Computed values

With r2SCAN+rVV10, we obtain for a cluster of 5 W atoms on the bare NiAl(110) surface (lowest-energy flat-lying configuration) a shortest W-W distance in the cluster of 2.36 Å, a shortest interatomic distance to Ni in the surface of 2.45 Å, a cluster net charge from Bader analysis of -0.87 e, a net spin magnetisation of the cluster by Hirshfeld partitioning of 0.5 μB and an E_adh (vs. isolated cluster at its as-adsorbed geometry, positive if bound) of 14.16 eV.